DFT results

crystal; space group; case; functional; density of electronic states g(E) within roughly 0.4 eV on either side of the Fermi level [states/eV per atom]
BaAl2Si2; I4/mmm; neutral Si vacancy, 25-atom cell; LDA; 0.333